Simulation summary

CH3OH* → CH3* + OH* over Mo(321) precovered with acetylacetonate at 1.8 nm⁻², 1.67 nm² cell, acac: acetylacetonate by harmonic transition-state theory on RPBE//rev-vdW-DF2 (remark: the layer has a lower arrangement that the search missed; the program warned about an electronic state; any barrier to entering the layer is left out) -> log₁₀ of the reaction probability per gas-surface collision at 300 °C, without blocking by the layer -6.1
the reaction (CH3)2NNH2* → N(CH3)2* + NH2* on Ru(0001) precovered with 0.6 cymene per nm², 1.59 nm² cell, cymene: p-cymene by harmonic transition-state theory on RPBE//rev-vdW-DF2 (remark: any barrier to entering the layer is left out; may be too fast, as any rise to the separated fragments isn't counted) -> log₁₀ of the reaction probability per gas-surface collision at 300 °C, without blocking by the layer -5.6
the reaction Ir(CH2CHCH2)(CO)3* → Ir(CO)3* + CH2CHCH2* on Ir(111) precovered with 7.4 O per nm², 1.61 nm² cell by harmonic transition-state theory on rev-vdW-DF2 (remark: this method missed its lab check on clean surfaces' barriers; the barrier may be far too high, as the path may not begin at the reactant's lowest pose; a lower path, on which other bonds change too, may exist; may be too fast, as any rise to the separated fragments isn't counted) -> log₁₀ of the reaction probability per gas-surface collision at 300 °C, without blocking by the layer -0.4